| compound | theory | remark | segregation energy from the same defect in bulk WSi2 (negative if bound) [eV] |
|---|---|---|---|
| diffusion of the Si self-interstitial along the (211) twin boundary in C11b WSi2 | r²SCAN | not checked against measurements | -4.50 |